With HSE06 on r2SCAN geometries, we obtain for a Zn atom (bonded to 4 O; 3.86 Å from the defect) at an O vacancy holding one H (charge +1; as H on metal; the missing O was bonded to 2 Ga and 2 Zn; nearest metals Zn at 1.6 Å, Zn at 2.2 Å, Ga at 2.3 Å, Ga at 2.6 Å and Ga at 3.5 Å) in amorphous phase of InGaZnO4 (3 K/ps quench) (remark: such values missed their lab check; a learned potential made the glass) a quadrupole coupling C_Q of ⁶⁷Zn of 28.7 MHz.